{"compound": "BaCu2InS4", "space_group": "I-42m", "method": "DFT (PBEsol)", "enthalpy of formation [eV atom⁻¹]": -0.80}
{"compound": "monoclinic PdGa2F8 (palladium gallium fluoride)", "space_group": "C2/m", "method": "DFT (LDA)", "remark": "doubtful: it includes the strain energy of another functional's geometry", "enthalpy of formation [eV atom⁻¹]": -2.16}
{"compound": "B2 PtZr", "method": "DFT (r2SCAN)", "enthalpy of formation [eV atom⁻¹]": -0.99, "measured": "PtZr (Cmcm): formation enthalpy -190 kJ/mol, or -0.99 eV/atom"}
{"compound": "rhombohedral IrSn intermetallic", "space_group": "R-3m", "method": "RPA@r²SCAN", "enthalpy of formation [eV atom⁻¹]": 0.02}